1. KICl2 (R-3m), on the lattice of RbICl2: HSE06 hybrid DFT minimum optical phonon frequency ω_min at the Γ point (imaginary modes negative) -25.03 cm⁻¹